DFT results

Crystal; Symmetry; Theory; Real part of the dielectric function at 633 nm; ε2 at 633 nm
CaAl2Si2; P63/mmc; DFT (r2SCAN); 18; 7.4
Co4TaTi3; R-3m; DFT (r2SCAN); 12; 18
Sc2ON; C2/c; DFT (r2SCAN); -4.7; 1.2
Sn4ZnRu; I4/mcm; DFT (r2SCAN); 16; 34
K2N3; Fdd2; r2SCAN+rVV10; -0.22; 3.0
Sc5Se7; C2/m; DFT (r2SCAN); 9.8; 0.91
SnScTe; P4/nmm; r2SCAN+rVV10; 8.8; 12
Mo2W3V2; C2/m; DFT (r2SCAN); -0.73; 26
Hf3IrAl3Si2; P-62m; DFT (r2SCAN); 9.3; 25
YbNi2; Fd-3m; DFT (r2SCAN); -3.7; 21
ordered BaMg2Ge0.5Si1.5; P-4m2; DFT (r2SCAN); 10; 9.7
iron trihydride; Pm-3m; DFT (r2SCAN); -2.3; 11